* rhodium thermal ALD on Rh(111), metal precursor dicarbonyl(cyclopentadienyl)rhodium(I), co-reactant (CH3)2NNH2, doses: 10 Pa for 2 s then 100 Pa for 10 s, with 5 s purges: a mean-field microkinetic model on RPBE//rev-vdW-DF2 (worse than guessing on published processes) (remark: this model missed its lab check; the model has no sink for the precursor's carbon, so any that stays limits growth; self-limited growth, with solid C favoured) net growth per cycle of rhodium at a deposition temperature of 400 °C 0.35 atoms/nm²
* unsupported (110) nanosheet comprising 8 cationic layers of orthorhombic Pca21-Hf$_{0.5}$Zr$_{0.5}$O$_2$, polar axis c, Hf and Zr in alternate planes, with 3 H2O taken up on each face per 37 Å² cell: r2SCAN+rVV10 (remark: not checked against measurements) layer-resolved ECoN averaged over both slab faces, cation layer 1 from the surface 6.7, layer-resolved ECoN averaged over both slab faces, cation layer 2 from the surface 6.6, layer-resolved ECoN averaged over both slab faces, cation layer 3 from the surface 6.8, layer-resolved ECoN averaged over both slab faces, cation layer 4 from the surface 6.7
* wurtzite ZnO, copper replacing zinc (Cu$_{\mathrm{Zn}}$), charge +1, spin 1, about C1 symmetry, nucleus: O with 1 Cu at 1.91 Å and 3 Zn at 1.99 to 2.02 Å, 1.91 Å from the atom with the most spin: HSE06 hybrid DFT (remark: the sign means little, as η is near 1) quadrupolar coupling constant χ of oxygen-17 -1.17 MHz, η 1
* HN(CH$_3$)$_2$ on a C54 TiSi$_2$(131) surface terminated by both Si and Ti atoms (indexed with a < b < c): rev-vdW-DF2 d$_{min}$(N–Ti), adsorbate N to surface Ti 2.24 angstrom, internal C-N bond length of the adsorbate 1.48 angstrom
* ZrO$_2$ (polar orthorhombic Pca2₁) doped with Al on 6.25% of the cation sublattice and charge-balanced by vacancies on 1.56% of O sites, (001) film at -1% biaxial strain, one quasi-random Zr30Al2O63 cell, lowest unconstrained path found for polarization reversal in 32 formula units: r2SCAN meta-GGA (remark: not checked against measurements) barrier height for polarization switching 41.9 meV per formula unit
* gas-phase reaction Ag(iPr-amd) → Ag + iPr-amd, iPr-amd: N,N'-diisopropylacetamidinato: PBE0-D3(BJ) (remark: not checked against measurements) bond-breaking enthalpy at 298 K 183.1 kJ/mol, ΔrS(298 K, 1 bar) 133 J/(mol K)
* a-HfO$_2$ (6.7 OH/nm²), reaction [C4H9O3P]H* + Hf(NMe2)4 → [C4H9O3P]Hf(NMe2)3* + HNMe2 (Hf(NMe2)4 = tetrakis(dimethylamido)hafnium) at a full inhibitor layer of butylphosphonic acid (bound by BuPO3H2 + OH* → PC4H10O3* + H2O; 3.3 per nm²), less one molecule per cell,, 1.19 nm² cell: HSE06-D3(BJ)//r2SCAN+rVV10 (remark: not checked against measurements; from a constrained structure, not a true saddle; one patch of a glass that a learned potential made; the top may be a constrained point on the way into the layer; the true top may be higher) apparent activation energy relative to the separated reactants -0.53 eV, activation barrier from the adsorbed state 0.57 eV
* gas-phase reaction RhCp(CO)(PEt3) → RhCp(CO) + PEt3: r2SCAN-D4//PBE0-D3(BJ) (remark: not checked against measurements; the program warned about an electronic state; a ground state's spin is unsure) bond-breaking enthalpy at 298 K 270.5 kJ/mol
* O-precovered Ru(0001) (0.25 ML, hcp sites, 2×2), O atom (in CO; bonded to C) of the adsorbed product of the step Ru(dmbd)(CO)3 → Ru(dmbd)(CO)2* + CO* (dmbd = 2,3-dimethylbutadiene), coverage 0.99 per nm²: r2SCAN+rVV10 (remark: the product may have lower forms) O–C bond length 1.15 angstrom, Δz above the uppermost heavy atom of the adsorbate-free surface 1.9 angstrom
* unsupported (001) nanosheet comprising 6 cationic layers of orthorhombic Pca21-ZrO$_2$, polar axis c, with 1 × (F⁻ added on the positive face and H⁺ added on the negative face) per 27 Å² cell: LDA on r2SCAN+rVV10 geometries (remark: not checked against measurements) γ$_{surf}$ (mean of both faces, relative to the crystal and free HF at 0 K) 1.2 J m-2, energy above the monoclinic bulk (space group P21/c), with HF referenced to the free molecule at 0 K 372.8 meV per cation, E$_{rel}$ of the parent crystal (reference: bulk monoclinic P21/c) 40.1 meV per cation
* amorphous indium zinc oxide with an atomic In:Zn ratio of 2:1, O atom (bonded to 2 In and 2 Zn at 1.96 to 2.14 Å), defect-free, quenched sample 1: r2SCAN meta-GGA (remark: such values missed their lab check; a learned potential made the glass) C_Q(¹⁷O) 2.55 MHz, quadrupole asymmetry parameter η 0.58
* La- and Cl-doped o-ZrO$_2$ (Pca2₁), La on 3.12% of cation sites and Cl on 1.56% of anion sites, stress-free, one quasi-random Zr31LaO63Cl cell: r2SCAN meta-GGA (remark: not checked against measurements) K$_{VRH}$ 191 GPa, VRH shear modulus 99 GPa
* monoclinic (P21/c) ZrO2 with Be on 3.12% of the cation sites and compensating vacancies on 1.56% of the O sites, clamped to the polar phase's (001) plane at +2% biaxial strain, in its own lowest orientation, one quasi-random Zr31BeO63 cell: DFT-LDA (remark: not checked against measurements) shortest axis of the pseudocubic unit cell 5.086 angstrom, intermediate-length cell edge in the pseudocubic setting 5.135 angstrom, largest of the three pseudocubic cell lengths 5.312 angstrom
* bare Pt(111), ordered monolayer of the thiol C4H10S (R-SH → RS* + ½ H2, R = butyl), 4.28 molecules per nm², 2 per cell: optB88-vdW on rev-vdW-DF2 geometries (remark: this kind of calculation missed its lab check; such changes were mostly too negative; noisy by about 0.05 eV) work function change upon coating -2.20 eV
* short-circuited Al(111)/wurtzite Al$_{0.67}$Sc$_{0.33}$N(0001)/Al(111) capacitor, 8 cation planes thick, ordered alloy with zigzag chains of the rarer cation, fcc Al strained to fit the film, abrupt single-domain model, with 2/3 N added for each outermost cation at its top interface: TASK on r2SCAN+rVV10 geometries (remark: not checked against measurements; an electrode reconstructed) difference in average electron barrier height of the two interfaces (polarization up minus down) -0.11 eV
* one Ag atom on free-standing pristine monolayer 1H-MoS2: RPBE on r2SCAN+rVV10 geometries (remark: not checked against measurements) through-sheet diffusion barrier from where the atom lands 7.00 eV